DFT results

Formula  Symmetry  Case  Method  Result
rhombohedral lutetium lead iodide Lu<sub>2</sub>PbI<sub>2</sub>  R-3m, #166  -2.25% (0001) biaxial strain, out-of-plane dimension fixed  BEEF-vdW  density of states within about 0.2 eV of the Fermi energy 0.168 states/eV per atom; E<sub>strain</sub> 8.079 meV atom⁻¹; direction-averaged in-plane stress σ<sub>ip</sub> (positive for tension) -1.414 GPa
monoclinic intermetallic WMoAl<sub>2</sub>  Pm, #6  -  DFT (LDA)  density of states within about 0.2 eV of the Fermi energy 0.513 states/eV per atom
Sn4S5  I4/m  -  DFT (LDA)  density of states within about 0.2 eV of the Fermi energy 0.428 states/eV per atom; VRH shear modulus G 22.95 GPa; VRH Young's modulus 60.47 GPa; C<sub>11</sub> 101.3 GPa; C<sub>12</sub> 30.22 GPa; C<sub>13</sub> 28.50 GPa
tetragonal intermetallic WMoRh<sub>2</sub>  P4/mmm, #123  -  DFT-HSE06  density of states within about 0.2 eV of the Fermi energy 0.394 states/eV per atom; ⟨v<sub>F</sub>⟩ 8.584 10⁵ m/s; VRH shear modulus G 175.0 GPa; VRH Young's modulus 443.6 GPa; C<sub>11</sub> 662.7 GPa; C<sub>12</sub> 93.77 GPa